CrFe₂Ni₅ (I4/mmm) ((001) plane strained biaxially by -3%, remaining dimensions unchanged) was studied in MEAM (force field), where its ΔE vs. the undeformed cell equals 28.53 meV/atom and its average in-plane stress (tensile positive) equals -14.52 GPa.
C₈H₁₆N₂O₈S₂ (P-1) (-1.5% strain along [001], no Poisson relaxation) was studied in r²SCAN+D3(BJ), where its ΔE vs. the undeformed cell equals 0.159 meV/atom and its tension-positive uniaxial stress equals -0.484 GPa.
Within PET-OMat-S (machine-learned potential), ordered MgS₀.₁₂₅Se₀.₈₇₅ (P3m1) ((0001) plane strained biaxially by -4.5%) is found to have a ΔE vs. the undeformed cell of 27.34 meV/atom and an average in-plane stress (tensile positive) of -3.824 GPa.
PbSnSeTe (Pmm2) ((001) plane strained biaxially by -1.2%) was studied in PBEsol, where its ΔE vs. the undeformed cell equals 2.519 meV/atom and its average in-plane stress (tensile positive) equals -1.156 GPa.
Within CHGNet 0.3.0 (machine-learned potential), AgCO3 (R-3c) (+2% biaxial strain in the (0001) plane) is found to have a ΔE vs. the undeformed cell of 1.650 meV/atom and an average in-plane stress (tensile positive) of 1.332 GPa.
CF-type calcium monoaluminate ((001) plane strained biaxially by +3%, remaining dimensions unchanged) was studied in r2SCAN (remark: doubtful), where its ΔE vs. the undeformed cell equals 23.05 meV/atom.
graphite (carbon) (P6₃/mmc) (shear strain of +3% between the [11-20] and [0001] directions) was studied in optB88-vdW, where its ΔE vs. the undeformed cell equals 0.116 meV/atom and its shear stress τ equals 0.139 GPa.
Sr₂PbB₃P₃O₁₅ (C2) (+3% strain along [100], no Poisson relaxation) was studied in PBEsol, where its ΔE vs. the undeformed cell equals 4.360 meV/atom and its tension-positive uniaxial stress equals 4.267 GPa.
PtSCl₂ (P-1) ((100) plane strained biaxially by +2.4%) was studied in rev-vdW-DF2, where its ΔE vs. the undeformed cell equals 1.652 meV/atom and its average in-plane stress (tensile positive) equals 0.612 GPa.
W₄Mo₃ (I4/mmm) (uniaxial strain ε = +2% along [110]) was studied in EAM (force field), where its ΔE vs. the undeformed cell equals 7.072 meV/atom and its tension-positive uniaxial stress equals 7.170 GPa.
ordered CoGa₀.₈Al₀.₂ (P4/mmm) (uniaxial strain ε = +0.75% along [110]) was studied in r²SCAN+rVV10, where its ΔE vs. the undeformed cell equals 0.612 meV/atom and its tension-positive uniaxial stress equals 2.118 GPa.
Within TM, niobium tetratelluride (NbTe₄) (P4/mcc) (+2.25% strain along [001], no Poisson relaxation) is found to have a ΔE vs. the undeformed cell of 3.860 meV/atom and a tension-positive uniaxial stress of 2.043 GPa.
Within SevenNet-l3i5 (machine-learned potential), Y2C3N6 (C2/m) (+1% uniaxial strain along [010]) is found to have a ΔE vs. the undeformed cell of 0.360 meV/atom and a tension-positive uniaxial stress of 0.875 GPa.
Within MACE-MPA-0 (machine-learned potential), ZrCoZn₅ (P4/mmm) ((001) plane strained biaxially by -0.8%) is found to have a ΔE vs. the undeformed cell of 0.665 meV/atom and an average in-plane stress (tensile positive) of -0.831 GPa.
Within r2SCAN, CdBiAsO5 (P-1) (+3% biaxial strain in the (001) plane, other dimensions held) is found to have a ΔE vs. the undeformed cell of 9.017 meV/atom and an average in-plane stress (tensile positive) of 3.413 GPa.
BaCu₂O₂ (I4₁/amd) (uniaxial strain ε = +3% along [001]) was studied in optB88-vdW, where its ΔE vs. the undeformed cell equals 4.895 meV/atom and its tension-positive uniaxial stress equals 3.054 GPa.